Simulation summary

alpha-aluminum oxide (#167), Ta at the Al position, charge -3, spin 1/2, about C1 symmetry, nucleus: Al with 5 O at 1.82 to 2.10 Å, 2.52 Å from the atom with the most spin | HSE (remark: this charge is never the stable one) | ²⁷Al nuclear quadrupole coupling constant (NQCC): -9.02 MHz | η<sub>Q</sub>: 0.50 | N↑ − N↓ in the atom's Voronoi cell: 0.037 electrons | PAW-sphere s spin population of the atom: 0.008 electrons | local p-channel spin population (PAW-sphere projection): 0.009 electrons | d-orbital spin population in the atom's PAW sphere: 0.004 electrons
the gas-phase reaction Sr(Me-amd)2 → Sr(Me-amd) + Me-amd, Me-amd: N,N'-dimethylacetamidinato | a collision-limit estimate on ωB97M(2)//PBE0-D3(BJ) (remark: not checked against measurements) | log10 of the upper-bound first-order rate constant (s⁻¹) in the high-pressure limit at 200 °C: -22.8 | log10 of the upper-bound first-order rate constant (s⁻¹) in the high-pressure limit at 300 °C: -15.2 | log10 of the upper-bound first-order rate constant (s⁻¹) in the high-pressure limit at 400 °C: -9.8
O-covered Ir(111) (0.25 ML, fcc sites, 2×2), C atom (in C4H11NSi; bonded to 3 H and C; one of 2 alike) of reacted SiH3(NEt2) (split into C4H11NSi (on Ir and O), OH (with O from the slab, with no bond to the surface) and H (on Ir)), coverage 0.98 per nm² | RPBE ΔSCF on r2SCAN+rVV10 geometries (remark: not checked against measurements; other products may be lower; the hole is probably overscreened in this small cell) | core-level C 1s binding-energy shift (relative to C bonded to 3 H and C in gaseous SiH3(NEt2), after adding the adsorbate-free surface's work function): -0.27 eV
rock salt AlN with In on 8.33% of the cation sites and Lu on 8.33% of the cation sites, stress-free, one quasi-random Al40In4Lu4N48 cell | r2SCAN+rVV10 (remark: the same calculation in HSE06 missed its lab check) | calculated E<sub>g</sub> (counting any defect levels): 3.6 eV
amorphous Ga-Zn-O with Ga:Zn = 1:2, Zn atom (bonded to 3 O; 3.90 Å from the defect) at interstitial H (charge -1; as H on metal; nearest metals Zn at 1.6 Å, Zn at 1.7 Å, Zn at 2.9 Å, Zn at 3.1 Å and Ga at 3.2 Å) | LAK on r2SCAN geometries (remark: such values missed their lab check; a learned potential made the glass; usually not the lowest form at this charge) | ⁶⁷Zn quadrupole coupling C_Q (eQV_zz/h): 56.3 MHz
clean GaN (10-10), reaction N2H4(g) → NH2* + NH2* (dissociative adsorption; NH2 goes to the Ga atom and NH2 to the N atom) at two bonded surface atoms (bare Ga and bare N), 1.32 nm² cell | ωB97M-V//r2SCAN+rVV10 (remark: r2SCAN+rVV10 missed its lab check on barriers; its electronic state is in doubt) | activation energy with respect to the adsorbed reactant: 3.67 eV | E<sub>TS</sub> − E(separated reactants): 1.56 eV | reverse reaction barrier: 3.58 eV
Si dangling bond back-bonded to two C and one O near the SiO<sub>2</sub>/3C-SiC(001) interface, 0.8 Å into the 3C-SiC from interface 1, total charge 0, reaction: Si• + H2 → Si-H + H | r2SCAN + harmonic transition-state theory (remark: one path at one site in one model; the reactants have a lower arrangement; only H's modes are counted; no tunnelling; the same calculation in HSE06 missed its lab check) | ratio of forward rate constants for H and D, k<sub>f</sub>(H)/k<sub>f</sub>(D), at 125 °C: 4.3 | ratio of forward rate constants for H and D, k<sub>f</sub>(H)/k<sub>f</sub>(D), at 400 °C: 2.7
O3≡Si• dangling bond near the SiO<sub>2</sub>/Si<sub>0.75</sub>Ge<sub>0.25</sub>(110) interface, with the Si<sub>0.75</sub>Ge<sub>0.25</sub> pseudomorphically strained to Si, 4.3 Å into the amorphous SiO2 from interface 2, total charge 0, reaction: Si-H + HF → Si-F + H2 | r²SCAN (remark: one path at one site in one model; the products have a lower arrangement; not checked against measurements) | activation energy of the reverse reaction: 2.45 eV | energy of the final state relative to the initial state: -0.88 eV